Calculated properties

| Formula | Space group | Case | Functional | Remark | Theoretical smallest direct gap [eV] | experiment |
|---|---|---|---|---|---|---|
| MoZrNa2O6 | #146 | - | PBE0@PBE | - | 4.524 | - |
| Ga2In2SSe3 | #156 | - | PBE+D3(BJ) | - | 0.585 | - |
| Al7As4Sb3 | #160 | - | GGA-PBE | - | 0.474 | - |
| ordered MoS0.75Se1.25 | #156 | -0.8% biaxial strain parallel to (0001) | PBE0@PBE | - | 2.496 | - |
| galena (PbS) | Fm-3m | +0.5% biaxial strain in the (001) plane | HSE06@PBE | - | 0.889 | unstrained PbS (rocksalt, Fm-3m): smallest direct gap = 0.41 eV (300 K, direct) |
| HfSiO4 | Cmmm | +1.2% biaxial strain in the (001) plane | GW (G₀W₀@PBE) | - | 3.586 | - |
| NaPSeTe | #156 | at 3 GPa | GGA-PBE | doubtful: the gap is so narrow that the bands may be crossed or inverted | 0.149 | - |
| ZnO | P63/mmc | - | GW (G₀W₀@PBE) | - | 1.913 | ZnO (hexagonal, P63mc): band gap = 3.35 eV |